{"formula": "TiYLaO₅", "sg": "P2₁/c", "xc": "DFT-r2SCAN", "energy of formation [eV/atom]": -3.68}
{"formula": "Rb₃MnGa₂O₁₀H₄", "sg": "P2", "xc": "DD-r2SCANH with spin-orbit coupling", "theoretical band gap [eV]": 3.67}
{"formula": "CsV3Se3", "sg": "P21/m", "xc": "r2SCAN+rVV10", "density [g/cm³]": 5.04, "energy above competing phases [meV/atom]": 8, "cohesive energy [eV/atom]": 4.42, "states at Fermi level [per eV per atom]": 0.24}
{"formula": "MoRuIn₂Se₆", "sg": "P1̄", "xc": "r2SCAN+rVV10", "volume [Å³/atom]": 23.8}